First-principles data

Task: estimate the PBEsol+DMFT result for neutral Cu_{Sc} (14-fold site) in Sc4Rh3Cu [P4/mmm] (32-atom cell).
Answer: largest persistent d-electron local moment in the paramagnet 0.025 μ_B and largest instantaneous d-shell magnetic moment 1.177 μ_B